{"compound": "bare Mo(110)", "system": "reaction C5H13O2Si* → C3H7* + C2H6O2Si* at a full inhibitor layer of trimethoxy(propyl)silane (bound by Si(nPr)(OMe)3 → SiC5H13O2* + CH2O* + ½ H2; 2.0 per nm²), 1.54 nm² cell", "method": "RPBE//r²SCAN+rVV10", "remark": "r2SCAN+rVV10 missed its lab check on layers' densities and losses; other bonds change too; the products may lie far above their lowest places", "reaction energy to the adsorbed products [eV]": 0.67}
{"compound": "amorphous mixed oxide of indium, gallium and zinc in the atomic proportions 1:4:1", "system": "In atom (bonded to 5 O; 2.85 Å from the defect) at interstitial H (charge -1; as H on metal; nearest metals Ga at 1.6 Å, Zn at 2.5 Å, Ga at 2.7 Å, In at 2.9 Å and In at 3.3 Å)", "method": "LAK on r²SCAN geometries", "remark": "such values missed their lab check, which had only other elements; a learned potential made the glass; usually not the lowest form at this charge", "¹¹⁵In NQCC (C_Q) [MHz]": -154}
{"compound": "W5Si3", "space_group": "I4/mcm", "system": "native Si interstitial", "method": "r2SCAN meta-GGA", "remark": "this method missed its lab check on diffusion in compounds", "migration barrier in the basal plane [eV]": 1.45, "activation energy for diffusion in the basal plane (formation + migration), stoichiometric crystal at 300 °C [eV]": 6.88, "c-axis migration barrier [eV]": 0.10, "defect formation energy plus migration barrier along the c axis, stoichiometric crystal at 300 °C [eV]": 5.53}
{"compound": "a single Ir adatom on W(110) under 1.5% of biaxial tension", "method": "r²SCAN+rVV10", "nearest W neighbor distance at the minimum-energy binding site [Å]": 2.44, "adatom z coordinate at its ground-state site, with the clean surface's topmost atom at z = 0 [Å]": 1.78, "Bader charge at the preferred adsorption site [e]": -0.91, "magnitude of the adatom's Hirshfeld magnetic moment (spin only) at the lowest-energy site [μB]": 0.00}